Computed values

LiRhSe2 in R-3m, rhombohedral
functional: DFT-PBEsol
remark: doubtful
CBM effective mass: 0.31 m0

carbon disulfide in Pnma, orthorhombic
functional: DFT-PBEsol
remark: doubtful
CBM effective mass: 1.46 m0

lithium aluminum disulfide in I-42d, tetragonal
functional: DFT-PBEsol
CBM effective mass: 0.43 m0

AgCd2InSe4 in Cm, monoclinic
functional: mTASK
CBM effective mass: 0.15 m0

Al5As4InP2 in P3m1, trigonal, -1% [1-100] uniaxial strain
functional: TM
CBM effective mass: 0.33 m0

Al2CdTe4 in P-42m, tetragonal
functional: r2SCAN+rVV10
CBM effective mass: 0.22 m0

AgAlLiScSe4 in Ama2, orthorhombic
functional: DFT (r2SCAN)
CBM effective mass: 0.34 m0

Pb2GeI6 in R-3m
functional: rev-vdW-DF2
CBM effective mass: 0.40 m0

HgO in P3221, -1% uniaxial strain along [11-20]
functional: DFT (LDA)
CBM effective mass: 2.03 m0

FPS3 in Pc, monoclinic
functional: SOGGA11
CBM effective mass: 2.17 m0

hafnium oxide in Pa-3, cubic, in the unit cell of PtO2
functional: MVS
CBM effective mass: 0.59 m0

AlCuS2 in R-3m
functional: revTPSS
CBM effective mass: 0.39 m0
measured: AlCuS2 (I-42d): electron mass = 0.12 m_e (single crystal, exciton reflectivity analysis)